formula & space group & theory & result \\
\hline
Pt₄NdGe₁₂(301) surface & No. 204 & DFT (r2SCAN) & surface formation energy 1.04 J m⁻² \\
InPb₂Br₅ & No. 140 & r2SCAN+rVV10 & total magnetic moment per atom 0.00 Bohr magnetons per atom \\